Simulation summary

Formula & Symmetry & System & Method & Ionization energy [eV] \\
\hline
SrB4S7 & Pmn2_1 & (1 0 0) surface plane, outermost layer SrS, subsurface BS2, from the bulk band edges & r2SCAN meta-GGA & 4.89 \\